Computed values

Crystal, Space group, Case, Method, Remark, net magnetization [Bohr magnetons per atom]
YFeCd5, No. 123, under biaxial strain of +1.6% in the (110) plane, HSE06, not the ground state, 0.00